First-principles data

detailed balance with unit sticking on rev-vdW-DF2 predicts that CO2 adsorbate on Ni2Al3(10-11), Al-terminated (remark: this method missed its lab check on binding energies) has a log10 k_des (s⁻¹) at 200 °C of -3.2, a log10 k_des (s⁻¹) at 300 °C of 0.3 and a log10 k_des (s⁻¹) at 400 °C of 2.7.
detailed balance with unit sticking on rev-vdW-DF2 predicts that AlCl* on Al/Cu-terminated θ-CuAl2(101) (remark: this method missed its lab check on binding energies) has a log10 k_des (s⁻¹) at 200 °C of -3.9, a log10 k_des (s⁻¹) at 300 °C of -0.6 and a log10 k_des (s⁻¹) at 400 °C of 1.8.
detailed balance with unit sticking on rev-vdW-DF2 gives CH2CNH* on Co/Si-terminated CoSi2(110) (remark: this method missed its lab check on binding energies) a log10 k_des (s⁻¹) at 200 °C of -6.3, a log10 k_des (s⁻¹) at 300 °C of -2.0 and a log10 k_des (s⁻¹) at 400 °C of 1.0.
detailed balance with unit sticking on optB88-vdW//rev-vdW-DF2 gives adsorbed cyclo[C(CH2)CHCHCHCH] on Al-terminated ZrAl3(110) in the D0₂₃ structure (remark: the same calculation in rev-vdW-DF2 missed its lab check on binding energies) a log10 k_des (s⁻¹) at 200 °C of -3.3, a log10 k_des (s⁻¹) at 300 °C of 0.2 and a log10 k_des (s⁻¹) at 400 °C of 2.7.